Simulation summary

HSE12 predicts that BeZn3TeS3 in R3m has a Debye temperature (elastic) of 352.3 K.

PET-MAD-S 1.6 (machine-learned potential) gives Pt2B in Pnnm a Debye temperature (elastic) of 272.4 K.

DFT-PBEsol predicts that RhAg4 in I4/m has a Debye temperature (elastic) of 269.4 K.

DFT-HSE06 predicts that AgLiCdSiS4 in I-4 has a Debye temperature (elastic) of 282.0 K.

DFT-PBEsol gives PdAgZn in I4mm a Debye temperature (elastic) of 256.0 K.

HSE12s predicts that ScCd2 in P6/mmm has a Debye temperature (elastic) of 278.7 K.

DFT-PBEsol predicts that AgMg2GaO4 in I-42m has a Debye temperature (elastic) of 387.6 K.

DFT-r2SCAN predicts that NaHgBiF6 in P3 has a Debye temperature (elastic) of 285.6 K.